Computed values

DFT-r2SCAN run on Pd2Ni2SnGe [P-1] finished: mean Ge–neighbor distance (9 nearest neighbors) = 2.549 Å
DFT-HSE06 run on Cs3K2AuAs2 [R-3m] finished: theoretical lowest direct bandgap = 1.956 eV